| Compound | Space group | System | Theory | Average Hubbard interaction ⟨U⟩ by the linear-response (LR) method [eV] | Metal–ligand Hubbard ⟨V⟩ (LR) [eV] | d character of the VBM (PBEsol+U+V) [%] |
|---|---|---|---|---|---|---|
| MgOs2O6 | P42/mnm | element: Os | PBEsol+U+V | 4.63 | 1.23 | 29 |
| AlCrO$_{3}$ | No. 161 | element: Cr | PBEsol+U+V | 6.44 | 0.90 | 15 |
| Ca$_{2}$FeTaO$_{6}$ | No. 146 | element: Fe | PBEsol+U+V | 6.28 | 1.31 | 11 |
| ferberite (FeWO4) | P2/c | element: Fe | PBEsol+U+V | 8.07 | 1.18 | 27 |